At the rev-vdW-DF2 level, the band of the bend of SiH bonded to two Cl and O (the lower in wavenumber of 2 such; one mode per cell) at the reacting site before the step O-SiHCl2* + H2O → O-SiHCl(OH)* + HCl (earlier: SiHCl3 binds at O-H and loses Cl as HCl) on amorphous SiO2 with 4.1 OH per nm² (1.5 nm² cell) (remark: not checked against measurements; one small patch, and a learned potential made the glass) shows a per-cell infrared absorption intensity for light polarized normal to the surface of 32 km/mol.